First-principles data

DFT-PBEsol run on HfZrO4 (space group P-4m2), +3% uniaxial strain along [001], other dimensions held finished: directional harmonic mean hole mass ⟨1/m_h*⟩⁻¹ = 1.249 mₑ, ΔE vs. the undeformed cell = 8.409 meV/atom, axial stress under uniaxial loading (tensile positive) = 7.963 GPa
DFT (LDA) run on GeSiO4 (space group F-43m, No. 216) (remark: doubtful) finished: directional harmonic mean hole mass ⟨1/m_h*⟩⁻¹ = 1.538 mₑ
PBE+D3(BJ) run on SrPbSbI (space group Pmm2, No. 25), using the SrPbAsI cell parameters finished: directional harmonic mean hole mass ⟨1/m_h*⟩⁻¹ = 0.658 mₑ
DFT (r2SCAN) run on wurtzite-derived ZnSiN2, at 5 GPa finished: directional harmonic mean hole mass ⟨1/m_h*⟩⁻¹ = 1.177 mₑ
DFT (r2SCAN) run on Cd2Zn3S4Se (space group R3m, No. 160), at 1 GPa finished: directional harmonic mean hole mass ⟨1/m_h*⟩⁻¹ = 0.372 mₑ
DFT-PBEsol run on AlCl3, freestanding sheet, ε_biax = +1% in plane (remark: doubtful) finished: directional harmonic mean hole mass ⟨1/m_h*⟩⁻¹ = 1.948 mₑ
PW91 run on Ca2Mg2OF6 (space group Pmmn, No. 59) (remark: doubtful) finished: directional harmonic mean hole mass ⟨1/m_h*⟩⁻¹ = 9.043 mₑ
DFT (r2SCAN) run on KYHf2O6 (space group Fm-3m, No. 225), using the KLaHf2O6 cell parameters (remark: doubtful) finished: directional harmonic mean hole mass ⟨1/m_h*⟩⁻¹ = 1.301 mₑ